First-principles data

According to r2SCAN+SOC, the neutral germanium vacancy (VGe) in Zr4NiGe (space group I422, No. 97) (24-atom cell, from the pure elements) (remark: doubtful: it includes the strain energy of another functional's geometry) has a formation energy of 3.55 eV.
At the DFT-r2SCAN level, a neutral Zr vacancy in Zr4IrGa (space group P4/mcc) (24-atom cell) shows an avg. 1NN radial relaxation around the defect (+ outward, − inward) of -0.038 Å and a maximum displacement of a host atom from its unrelaxed position of 0.753 Å.
At the DFT-r2SCAN level, BaSrCa2Pt (space group P4/mmm, No. 123) shows an a-axis length of 5.790 Å and a c of 6.023 Å.
According to rMS-RPBEl, the (001) surface of TiV5W6 (space group Immm) (19.5 Å film) (remark: doubtful: it includes the strain energy of another functional's geometry) has a surface energy σ of 3.06 J/m².
According to HSE12s, the (11-20) face of TiTaW (space group P3m1, No. 156) (4.5 Å film) has a DOS within ~0.2 eV of E_F of 1.220 states/eV per atom.
According to DFT-PBEsol, the (100) face of trirutile LiNbWO6 (7.0 Å film) has an electron affinity of 4.92 eV.
According to DFT-HSE06, the (110) surface of Ge3Se4 (space group C2/m) (7.1 Å film) has a work function φ of 5.12 eV.
At the DFT-r2SCAN level, N substituting for C (next to 3 Ge and 1 Si) in Ge3SiC (space group Cm) (1 in 6) shows a DOS within ~0.4 eV of E_F of 0.100 states/eV per atom.
According to DFT-r2SCAN, K substituting for Cs in Cs2Sb2Al2O7 (space group P-3m1) (1 in 6) has an energy of substitution of 0.08 eV.
At the LDA+U level, the (110) face of wolframite nickel tungsten oxide (10.6 Å film) (remark: not the ground state) shows a net magnetic moment μ of 0.33 μB/atom.
According to DFT-HSE06, gadolinium at the tungsten position (GdW) in scheelite-type barium tungsten oxide (space group I4_1/a, No. 88) (1 in 4) has an energy of substitution of 6.22 eV.
According to HISS, germanium at the titanium position (GeTi) in alpha2-trititanium aluminide (1 in 18) has a calculated gap between the highest occupied and lowest unoccupied levels of 0.166 eV.
According to PET-OMAD-S (machine-learned potential), HfAuAg (space group P4/nmm, No. 129) has a ΔH_f of -0.33 eV per atom.
At the DFT (LDA) level, Cu2ZrS3 (space group C2/m, No. 12) (remark: doubtful: it includes the strain energy of another functional's geometry) shows a ΔH_f of -0.97 eV per atom.
According to r2SCAN-L, Sr2Cu3O5 (space group Cmmm) has a DOS within ~0.4 eV of E_F of 0.269 states/eV per atom.
According to DFT-HSE06, Ba2Sr8Mg (space group P4/mmm, No. 123) has a DOS within ~0.4 eV of E_F of 1.224 states/eV per atom.